{"formula": "AuAlTeSe", "sg": "P4/nmm", "case": "-1.5% biaxial strain in the (001) plane", "xc": "revPBE", "calculated band gap E_g [eV]": 0.00}
{"formula": "BaAg2As2", "sg": "No. 139", "case": "+4.5% [100] uniaxial strain, lateral dimensions fixed", "xc": "PET-MAD-S 1.6 (machine-learned potential)", "strain-induced change in total energy [meV per atom]": 13.46, "axial stress under uniaxial loading (tensile positive) [GPa]": 3.902}
{"formula": "ordered Si0.5Sn0.5", "sg": "No. 164", "xc": "PET-OMAD-S (machine-learned potential)", "cell volume per atom [Å^3/atom]": 26.5}
{"formula": "LaCuNCl", "sg": "No. 160", "xc": "PET-MAD-S 1.6 (machine-learned potential)", "cell volume per atom [Å^3/atom]": 22.9}
{"formula": "GeSnF2I2", "case": "isolated sheet", "xc": "DFT (LDA)", "average in-plane Young's modulus of the sheet [N/m]": 60.63}
{"formula": "B2 YZn", "xc": "WC", "density of states within about 0.2 eV of the Fermi energy [states/eV per atom]": 1.162, "mean magnitude of the group velocity on the Fermi surface [10⁵ m/s]": 2.858}
{"formula": "LaCu2", "sg": "P6/mmm", "case": "at 1 GPa", "xc": "DFT-PBE", "volume change [%]": -1.504}
{"formula": "HfZrTiO6", "sg": "No. 156", "xc": "DFT-PBEsol", "hole effective mass m_h* harmonically averaged over directions [mₑ]": 0.707}
{"formula": "InVO4", "sg": "No. 141", "xc": "DFT-PBEsol", "static dielectric constant κ": 20.7}
{"formula": "Sr3VMoO7", "sg": "No. 107", "xc": "DFT-PBE", "density of states within about 0.4 eV of the Fermi energy [states/eV per atom]": 0.333, "spin polarisation near the Fermi level [%]": 30.68}
{"formula": "ordered Sb2Se0.5Te2.5", "sg": "No. 8", "case": "at 2 GPa", "xc": "r²SCAN+D3(BJ)", "cell volume per atom [Å^3/atom]": 29.9}
{"formula": "ordered In0.5Al0.5N", "sg": "No. 8", "xc": "DFT-PBE", "cell volume per atom [Å^3/atom]": 13.2}
{"formula": "MoReSe4", "sg": "No. 187", "xc": "PBE+D3(BJ)", "cell volume per atom [Å^3/atom]": 19.4}
{"formula": "TaWMo2", "sg": "P2/m", "case": "+2% biaxial strain in the (001) plane", "xc": "DFT-PBE", "distance from tungsten to the furthest atom in its first coordination sphere [Å]": 2.842, "strain component in the direction normal to (001) [%]": -1.737}
{"formula": "Sc3YAlN5", "sg": "No. 160", "xc": "DFT (r2SCAN)", "cell volume per atom [Å^3/atom]": 11.4}
{"formula": "AlNbO4", "sg": "No. 115", "xc": "DFT-PBEsol", "calculated band gap E_g [eV]": 2.24}
{"formula": "GeSi2N4", "sg": "P21/m", "xc": "DFT-PBE", "remark": "doubtful", "formation energy per atom [eV atom⁻¹]": -0.66}
{"formula": "CsNiAs2Te7", "sg": "No. 5", "xc": "DFT-PBE", "cell volume per atom [Å^3/atom]": 36.2}
{"formula": "beta-Ag2Te", "sg": "P21/c", "case": "-1.5% biaxial strain in the (001) plane", "xc": "SevenNet-l3i5 (machine-learned potential)", "strain-induced change in total energy [meV per atom]": 2.098, "avg. in-plane stress (+ = tension) [GPa]": -0.949}
{"formula": "ZnAl2P2I2", "sg": "P1", "xc": "PET-MAD-S 1.6 (machine-learned potential)", "formation energy per atom [eV atom⁻¹]": -0.46}
{"formula": "half-Heusler NiZnSb", "case": "+1.5% uniaxial deformation along [111]", "xc": "DFT (LDA)", "density of states within about 0.2 eV of the Fermi energy [states/eV per atom]": 0.374, "mean magnitude of the group velocity on the Fermi surface [10⁵ m/s]": 8.333}
{"formula": "Sr2HfTiO6", "sg": "No. 25", "case": "+1.5% equibiaxial strain in (100)", "xc": "PET-OMat-S (machine-learned potential)", "strain-induced change in total energy [meV per atom]": 4.605, "avg. in-plane stress (+ = tension) [GPa]": 3.477}
{"formula": "Bi2AsSb3Se4Te5", "case": "isolated sheet, uniaxial ε = -1.2% along the shortest lattice translation", "xc": "DFT (LDA)", "remark": "doubtful", "ionization potential [eV]": 5.09}
{"formula": "SnPtSe4", "case": "isolated sheet, biaxial strain ε_∥ = +3%", "xc": "DFT (r2SCAN)", "electron affinity χ [eV]": 4.81}